Computed values

Interstitial H in ScZr2NbN4 (space group I-4m2) was studied in r²SCAN, where its binding energy of one added H atom equals -1.64 eV, its volume that one added H atom takes up equals 3.0 Å³ and its change of the cell's net moment with one H atom added equals 0.00 μB.
Within r²SCAN, trigonal HfGa2Al (space group P-3m1, No. 164) is found to have a shear modulus of 45 GPa and a Young's modulus of 120 GPa.
orthorhombic InAl2P3 (space group Cmc21, No. 36) was studied in G₀W₀@r²SCAN, where its theoretical excess of the least direct gap over the band gap by G0W0, before the exciton equals 0.22 eV.
orthorhombic Pd2IrAsTe2 (space group Pnma, No. 62) was studied in r²SCAN, where its density equals 10.16 g/cm³, its energy above competing phases equals 142 meV/atom, its cohesive energy equals 4.08 eV/atom and its states at Fermi level equals 0.49 per eV per atom.